{"compound": "zirconium germanide ZrGe2", "space_group": "Cmcm, #63", "system": "r2SCAN structure, axes c < a < b", "method": "r2SCAN + Boltzmann transport with a constant mean free path", "remark": "this method missed its lab check; so anisotropic that a polycrystal's value can lie far from the mean", "initial slope dρ_H/dB of the ordinary Hall resistivity for B ∥ a at 295 K (negative if electron-like) [×10⁻¹⁰ m³/C]": -31.0, "weak-field ordinary Hall coefficient at 295 K with the magnetic field along the b axis [×10⁻¹⁰ m³/C]": -6.50, "weak-field ordinary Hall constant at 295 K for a c-axis field (positive if hole-like) [×10⁻¹⁰ m³/C]": -31.3, "ordinary Hall coefficient R0 in the weak-field limit at 295 K, averaged over directions (negative for electron-like carriers) [×10⁻¹⁰ m³/C]": -22.9}
{"compound": "bare Mo(110) surface", "system": "MoO2Cl2 adsorbed on a full inhibitor layer of methanethiol (bound by MeSH → CH3S* + ½ H2; 7.8 per nm²), less one molecule per cell,, 1.54 nm² cell", "method": "r2SCAN+rVV10", "remark": "not checked against measurements; the inhibitors move aside, over an unknown barrier", "adsorption energy for molecular (undissociated) adsorption, negative if favourable [eV]": -2.63}
{"compound": "Si2N2O", "space_group": "Cmc21", "system": "Ti on Si's site, charge -2, spin 1, about C1 symmetry, nucleus: N with 2 Si at 1.64 Å and 1 Ti at 2.08 Å, 2.08 Å from the atom with the most spin", "method": "DD-PBE0 on HSE06 geometries", "remark": "this charge is never the stable one; the ground state is unsure", "¹⁴N isotropic hyperfine coupling constant [MHz]": -4.21, "axial part b of the ¹⁴N hyperfine interaction (A∥ = a_iso + 2b) [MHz]": 0.23, "CQ(¹⁴N) [MHz]": 1.31, "atomic spin population (Voronoi partitioning) [electrons]": 0.051}
{"compound": "gaseous Fe(dmamp)3", "system": "dmamp: 1-dimethylamino-2-methyl-2-propoxo", "method": "ωB97M(2)//PBE0-D3(BJ)", "energy of the quartet relative to the sextet [kJ/mol]": 28.8}
{"compound": "a 2-atom Ti cluster on α-cristobalite SiO2(101) with 4.9 F per nm²", "system": "lowest form found, unreacted with the surface", "method": "rev-vdW-DF2", "remark": "the same calculation in r2SCAN+rVV10 missed its lab check; rests on an intact structure that is metastable against reacting with the surface; a cluster changed between flat and heaped in this method; the flat form isn't level", "binding energy per atom relative to isolated adatoms (positive = bound) [eV]": 2.12, "energy required to detach a single atom from the cluster onto the bare surface as an isolated adatom [eV]": 4.24, "formation energy per atom with respect to bulk metal [eV]": 2.99, "cohesive energy per atom of the adsorbed cluster, including its bonding to the surface, vs. free atoms (positive = bound) [eV]": 2.39}
{"compound": "H/GaN(0001), with the reaction site excluded from the H coverage", "system": "reaction C2H5* → C2H5(g) (desorption of a radical) at a surface Ga atom, H on three top atoms in four, a neighbouring Ga bears H, 1.05 nm² cell", "method": "RPBE//r2SCAN+rVV10", "remark": "not checked against measurements", "E_desorption [eV]": 2.39}
{"compound": "bare Ru(0001) surface", "system": "reaction [C6H6N]* + Hf(MeCp)2Me(OMe) → Me* + [C6H6N]Hf(MeCp)2(OMe)* (Hf(MeCp)2Me(OMe) = methoxo(methyl)bis(methylcyclopentadienyl)hafnium) at a full inhibitor layer of aniline (bound by aniline → C6H6N* + ½ H2; 1.9 per nm²), 1.57 nm² cell, gas at 10 Pa", "method": "transition-state theory on rev-vdW-DF2//r2SCAN+rVV10", "remark": "not checked against measurements; the product can fall back, so it assumes a further step that takes 1 s; with estimated vibrations", "log10 of the site-normalized net reaction rate in s⁻¹ at 150 °C, with competing channels neglected": -0.5, "log10 of the site-normalized net reaction rate in s⁻¹ at 250 °C, with competing channels neglected": -3.1, "log10 of the site-normalized net reaction rate in s⁻¹ at 350 °C, with competing channels neglected": -5.4}
{"compound": "Al(hfac) adsorbed on Rh(111)", "system": "hfac: hexafluoroacetylacetonate", "method": "r2SCAN+rVV10//rev-vdW-DF2", "remark": "the same calculation in rev-vdW-DF2 missed its lab check; the slab's lower magnetic state isn't used", "formation energy with Al(s), H2O(g), CH4(g), HF(g) and H2(g) as reference species [eV]": 6.19}
{"compound": "F-covered Si(100)-p(2×1) with all dimers doubly occupied (one F per dimer Si)", "system": "C atom (in CH3AlCl; bonded to 3 H and Al) of reacted AlMe2Cl (split into CH3AlClF (with F from the slab, on F) and CH3 (on Si)), coverage 0.85 per nm²", "method": "r2SCAN on r2SCAN+rVV10 geometries", "remark": "other products may be lower", "Bader charge on C in the ground state [e]": -0.78, "final-state Bader charge of C, including the core-hole charge [e]": -1.40, "Bader electron gain ΔN of the adsorbate in response to core ionization (overestimates the transferred charge)": 0.13}
{"compound": "amorphous InGaZnO4 with 6.9 OH per nm²", "system": "reaction O-MoO2Cl* + H2O → O-MoO2(OH)* + HCl (co-reactant's ligand exchange; following O-H* + MoO2Cl2 → O-MoO2Cl* + HCl; the grafted Mo is bonded to one O and one OH of the surface), 1.16 nm² cell", "method": "r2SCAN+rVV10", "remark": "this method missed its lab check on barriers; a higher saddle may lie on the way; no saddle was found; one patch of a glass that a learned potential made; the barrier may be largely the molecule's release from another site", "barrier height referenced to the adsorbed state [eV]": 1.52}
{"compound": "AlClI3(a) → AlI3(a) + Cl(a) on the Al-terminated (001) face of θ-CuAl2", "method": "harmonic transition-state theory on r2SCAN+rVV10//rev-vdW-DF2", "remark": "the same calculation in rev-vdW-DF2 missed its lab check on barriers; no saddle was found on the path", "log10 of the site-normalized backward rate constant in s⁻¹ at unit coverages, 300 °C": 10.8}
{"compound": "bare NiAl(110)", "system": "N atom (bonded to 2 C and Al) of intact adsorbed Al(NMe2)3, coverage 1.08 per nm²", "method": "RPBE ΔSCF on r2SCAN+rVV10 geometries", "remark": "not checked against measurements; the hole is probably overscreened in this small cell", "core-level N 1s binding-energy shift (relative to N bonded to 2 C and Al in gaseous Al(NMe2)3, after adding the adsorbate-free surface's work function) [eV]": -1.16}
{"compound": "gaseous GaH2(NMe2)", "system": "name: (dimethylamido)dihydridogallium", "method": "PBE0-D3(BJ)//ωB97X-D3(BJ)", "vertical IP [eV]": 8.18}
{"compound": "zinc-blende AlP", "system": "zirconium substitutional on aluminum, charge +1", "method": "r2SCAN meta-GGA", "Zr self-force constant (same in all directions) [eV/Å²]": 14.2}
{"compound": "gas-phase dissociative electron attachment e⁻ + PtMe2(cod) → PtMe(cod)⁻ (rearranged) + CH3", "system": "cod: 1,5-cyclooctadiene", "method": "PBE0-D3(BJ)//ωB97X-D3(BJ)", "remark": "not checked against measurements", "thermochemical threshold at 0 K [eV]": 1.85}
{"compound": "baddeleyite-type HfO2", "system": "magnesium substitutional on hafnium adjacent to hydrogen in an interstitial position, charge 0, spin 1/2, about C1 symmetry, nucleus: H with 1 O at 0.99 Å, 1 Mg at 2.09 Å and 1 Hf at 2.48 Å, part of the defect, 2.93 Å from the atom with the most spin", "method": "DD-PBE0 on HSE06 geometries", "remark": "this charge is never the stable one", "isotropic hyperfine constant a of the ¹H nucleus [MHz]": -0.46, "axial component b of the ¹H hyperfine tensor (with A∥ = a + 2b) [MHz]": 2.38, "atomic spin population (Voronoi partitioning) [electrons]": 0.000}
{"compound": "interface between SiO2 and Si(001) in model 3", "system": "Si dangling bond (backed by three Si, a model of the Pb1 centre) near the interface, 1.1 Å into the Si from interface 1", "method": "HSE06 hybrid DFT", "remark": "one site in one model; this method failed its lab check", "defect level for the vertical transition from charge 0 to -1, measured from the silicon valence band edge [eV]": 1.37, "E_relax after vertical transition (0 → -1) [eV]": 0.29, "defect level for the vertical transition from charge -1 to 0, measured from the silicon valence band edge [eV]": 0.63, "E_relax after vertical transition (-1 → 0) [eV]": 0.45, "ΔQ (0/-1) [amu^½ Å]": 2.9}
{"compound": "211 MAX phase V2AlC", "system": "(10-11) top surface, current in that plane and perpendicular to [-12-10], single crystal with fully diffuse surfaces", "method": "r2SCAN + a Boltzmann size-effect model", "remark": "not checked against measurements; its bulk resistivity comes from a calculation that missed its lab check", "thin-film resistivity at 295 K and 5 nm thickness [uOhm cm]": 94.6, "thin-film resistivity at 295 K and 10 nm thickness [uOhm cm]": 76.9, "thin-film resistivity at 295 K and 20 nm thickness [uOhm cm]": 67.5}
{"compound": "clean (010)-oriented β-Ga2O3 slab", "system": "top Ga atom (originally bonded to 3 O) carrying 2 acnac (the surface has 2 H on its O atoms; acnac = 4-iminopent-2-en-2-olate), 1.37 nm² cell", "method": "r2SCAN+rVV10", "remark": "the surface is metastable, as it has a lower form", "atomic charge of Ga from Bader analysis [e]": 1.93, "overall QTAIM (Bader) charge of the ligands [e]": -1.12, "Δz of the Ga atom (positive outward) [Å]": 1.91, "shortest Ga–surface bond length [Å]": 1.80, "number of surface bonds retained by the Ga atom": 1}
{"compound": "thermal ALD of Ir on Ir(111) from Ir(CH2CHCH2)3, then O3, then H2", "system": "doses: 10 Pa for 2 s then 100 Pa for 10 s then 100 Pa for 10 s, with 5 s purges", "method": "a mean-field microkinetic model on rev-vdW-DF2 (worse than guessing on published processes)", "remark": "this model missed its lab check; the precursor already loosens a ligand as it lands; the model has no sink for the precursor's carbon, so any that stays limits growth; no sign that the precursor is stable; the precursor may go on decomposing, so the real window may end far lower; the film may be impure; near this end, the outcome rests on a by-product's vapour pressure, which is very unsure", "ALD process window, max. temperature (50–400 °C scanned) [°C]": 350}
{"compound": "gas-phase ion-pair formation e⁻ + AlH3(SMe2) → AlH2(SMe2)⁺ + H⁻ + e⁻", "method": "B2GP-PLYP-D3(BJ)//ωB97X-D3(BJ)", "remark": "not checked against measurements", "thermochemical threshold at 0 K [eV]": 8.50}
{"compound": "4H-SiC", "system": "oxygen substitutional on carbon adjacent to hydrogen in an interstitial position, 4H polytype, charge -1, C1 symmetry, local vibrational mode: the 2nd highest of 4, a bend or wag of H across its bonds to Si and Si", "method": "HSE06 at r2SCAN's lattice", "vibrational frequency in the harmonic approximation [cm^-1]": 1347}
{"compound": "adsorbed Cl monomer on clean TaN(100) (cubic, distorted)", "method": "rev-vdW-DF2", "remark": "not checked against measurements; a soft, vacancy-free slab, unlike the real crystal", "energy change on adsorbing an isolated atom on the surface (negative if bound) [eV]": -4.344}
{"compound": "Mo at the Cu Σ3 (111)[1-10] symmetric tilt GB (fcc)", "system": "substituting for Cu 2.1 Å from the boundary plane, one solute atom per 0.66 nm²", "method": "r2SCAN meta-GGA", "remark": "this method missed its lab check", "energy change on moving the solute from a substitutional site in bulk Cu to the segregation site [eV]": -0.02}
{"compound": "initially bare rutile TiO2(110), after replacing 7.8 O per nm² by 2 F each", "system": "1.15 nm² cell", "method": "r2SCAN+rVV10", "remark": "a rebuilt layer, which a real surface needn't reach; from a provisional projection; sensitive to the slab's thickness", "initial mean ICOHP of intact Ti–O backbonds, surface Ti later bonded to 2 added F [eV]": -4.71, "back-bond strength as mean ICOHP after modification, intact Ti–O bonds of surface Ti bonded to 2 added F [eV]": -4.91}
{"compound": "aluminum arsenide AlAs", "system": "tantalum in an interstitial position, with the pure elements as reservoirs", "method": "rev-vdW-DF2 with HSE06 band edges", "remark": "a lower state may be missing; not checked against measurements", "defect formation energy E^f for a mid-gap Fermi level [eV]": 3.78, "most stable charge state with the Fermi level at midgap [e]": 1}
{"compound": "amorphous In-Zn-O with In:Zn = 2:1", "system": "Zn atom (bonded to 4 O; 2.98 Å from the defect) at interstitial H (charge +1; as a hydroxyl; nearest metals In at 2.6 Å, In at 2.6 Å, Zn at 2.7 Å, Zn at 2.8 Å and Zn at 3.0 Å)", "method": "LAK on r2SCAN geometries", "remark": "such values missed their lab check; a learned potential made the glass; includes a lasting rearrangement of the glass", "⁶⁷Zn quadrupolar coupling constant C_Q [MHz]": 23.6}
{"compound": "adsorbed NH on the Co/Si-terminated (110) surface of CoSi2", "system": "1.21 nm² cell", "method": "rev-vdW-DF2", "remark": "the surface itself rearranges; the thin slab's top layer has slid", "work function of the adsorbate-covered surface at 15.7 per nm² [eV]": 2.62, "q_Bader per adsorbate (average, 15.7 nm⁻²) [e]": -1.47}
{"compound": "a-In–Ga–Zn–O with cation ratio In:Ga:Zn = 2:2:1", "system": "In atom (with a share of the trapped electrons; neighbours O at 2.13, 2.21, 2.25, 2.37 and 2.45 Å; nearest metal Ga at 2.59 Å; 3.74 Å from the defect) at interstitial H (charge -1; as a hydroxyl; nearest metals Zn at 2.3 Å, Zn at 2.4 Å, Ga at 2.7 Å, Zn at 2.7 Å and Ga at 2.7 Å)", "method": "r2SCAN meta-GGA", "remark": "such values missed their lab check, which had only other elements; a learned potential made the glass; the structure isn't a minimum in HSE06; metals trap two of the electrons, and in HSE06 such forms are almost never as stable as charge +1", "¹¹⁵In C_Q [MHz]": 287, "quadrupole asymmetry parameter η": 0.65}
{"compound": "gas-phase electron-impact dissociative ionization SiHCl2I + e⁻ → Cl⁺ + SiHClI + 2e⁻", "method": "PBE0-D3(BJ)//ωB97X-D3(BJ)", "remark": "not checked against measurements", "thermochemical threshold at 0 K [eV]": 17.46}
{"compound": "the gas-phase dissociative ionization e⁻ + Ta(NEt2)3 → Ta(NEt2)2⁺ (rearranged) + NEt2 + 2 e⁻", "method": "ωB97M-V//ωB97X-D3(BJ)", "remark": "not checked against measurements; a ground state's spin is unsure; spin-contaminated", "thermochemical threshold at 0 K [eV]": 9.13}
{"compound": "the gas-phase reaction [WOF4]2 → 2 WOF4", "method": "a collision-limit estimate on r2SCAN-D4//PBE0-D3(BJ)", "remark": "not checked against measurements; at the collision or kT/h limit", "log10 of the upper-bound first-order rate constant (s⁻¹) in the high-pressure limit at 300 °C": 13.1, "log10 of the upper-bound first-order rate constant (s⁻¹) in the high-pressure limit at 400 °C": 13.1}